With r²SCAN, we obtain for a (001)-oriented surface of potassium manganese chromium selenide (K2MnCr2Se6) (C2/m, monoclinic) an E_vac − E_VBM of 1.4 eV.
With r2SCAN0, of the electrons alone, at long wavelengths, we obtain for Zn3BeTe4 (P-43m) a refractive index anisotropy (Δn) of 0.000 and a refraction index of 2.611.
Calculations on Mg2Ge3O8 (C2/m, monoclinic) with HSE06 yield a theoretical Eg (direct) of 3.51 eV and a theoretical electronic band gap Eg with SOC included of 3.49 eV.
Calculations on a (111)-oriented surface of yttrium tungsten nitride (YWN2) (Pnma, orthorhombic) with r2SCAN+rVV10 yield a vacuum work function of 3.6 eV.
With HSE06, we obtain for TaO(AsO4) (Pnma, orthorhombic) a magnetization M of 0.0 μB per atom.
With r2SCAN, from the Fermi surface, we obtain for tantalum iron boride (TaFeB) (P-62m, hexagonal) a directionally averaged Drude plasma energy of 2.33 eV.
With a learned potential, harmonic, on a structure that the potential relaxed and DFT didn't, we obtain for K2Fe2O(BO3)2 (P321, trigonal) a lowest Γ-point optical phonon frequency from a machine-learned potential (negative if imaginary) of 37 cm^-1, an ω_max(Γ) (MLIP, no LO-TO splitting) of 1338 cm^-1, a phonon ω_min over cell-doubling q (ML potential, < 0 if imaginary) of -14 cm^-1 and a maximum phonon frequency (machine-learning potential) of 1344 cm^-1.
Calculations on calcium cadmium selenide (CaCd3Se4) (I-42m, tetragonal) with HSE06 yield a theoretical Eg (direct) of 2.20 eV.
With strained cells' stresses (r2SCAN+rVV10), we obtain for arsenic(V) sulfide (Fdd2, orthorhombic) an AMSET input longitudinal modulus of 21 GPa.
Calculations on a (001)-oriented surface of yttrium palladium indium germanide (Y4Pd2InGe4) (C2/m, monoclinic) with r²SCAN yield a vacuum work function of 2.9 eV.
With r²SCAN, we obtain for the (30-31) surface of LaMg3Ga2 (P6/mmm) a γ_surf of 0.9 J m-2.
Calculations on rubidium copper hafnium telluride (RbCuHfTe3) (P21/m, monoclinic) with HSE06 yield a theoretical Eg (direct) of 0.72 eV, a theoretical electronic band gap Eg with SOC included of 0.54 eV, a density ρ of 6.08 g/cc and an energy above the convex hull of competing phases of -15 meV/atom.
As measured, ZnF2 (P42/mnm) has a band gap of 7.0 eV. Calculations on zinc difluoride (Pbcn, orthorhombic) with HSE06 yield a theoretical Eg (direct) of 6.28 eV.
With r²SCAN, we obtain for Sc4BS3 (Cmmm, orthorhombic) a magnetization M of 0.0 μB per atom.
With a calculation of effective masses (r2SCAN on HSE06's structure, without spin-orbit coupling), we obtain for arsenic(III) oxide (Fd-3m, cubic) a vertical energy spacing from the valence band edge to the next band below of 0.00 eV.
With HSE06, we obtain for Y2GeTe4 (C2/m) a theoretical energy band gap of 1.3 eV.
Calculations on stannite CuZn2InS4 (I-42m, tetragonal) with vdW-DF-cx yield a magnetization M of 0.0 μB per atom.
Calculations on a (120)-oriented surface of AlSiCN (Pca21, orthorhombic) with r²SCAN yield a γ_surf of 2.4 J m-2.
Calculations on CaCuSF (P4/nmm, tetragonal) with r2SCAN+rVV10 yield an average volume per atom of 15 Å³ per atom.
Calculations on lanthanum nickel germanide (La3Ni4Ge4) (Immm, orthorhombic) with r²SCAN yield a bulk modulus B0 of 103 GPa.
Calculations on copper indium gallium selenide (Cu3In2GaSe6) (C2, monoclinic) with r2SCAN+rVV10 yield a bulk modulus B0 of 67 GPa.
Calculations on Zr5CSb3 (P63/mcm) with r²SCAN yield a bulk modulus B0 of 123 GPa.
Calculations on strontium aluminum niobate (Fm-3m, cubic) with r²SCAN yield an optical dielectric constant calculated with r2SCAN of 4.24.
With Boltzmann equation in r2SCAN, we obtain for zinc beryllium telluride (ZnBe3Te4) (I-42m, tetragonal) (temperature: 300) a directionally averaged lattice contribution to the thermal conductivity at room temperature (DFT, r2SCAN) of 21.62 W m⁻¹ K⁻¹, a lowest directional κL at room temperature (r2SCAN, phonon BTE) of 20.23 W m⁻¹ K⁻¹, a ratio of maximum to minimum directional lattice thermal conductivity at room temperature from the Boltzmann transport equation with the r2SCAN functional of 1.10, a mean relative phonon linewidth at room temperature (r2SCAN) of 0.5 % and a wave-like tunneling fraction of the lattice thermal conductivity at room temperature from the Boltzmann transport equation with r2SCAN of 0.35 %.